Computed values

bare Ru(0001), Zr atom (bonded to 4 N, and to Ru of the surface) of intact adsorbed Zr(NMe2)4, coverage 0.99 per nm²; PBEsol ΔSCF on r2SCAN+rVV10 geometries (remark: not checked against measurements; less sure for a transition metal in a compound); core-level Zr 3d5/2 binding-energy shift (relative to Zr bonded to 4 N in gaseous Zr(NMe2)4, after adding the adsorbate-free surface's work function) -0.08 eV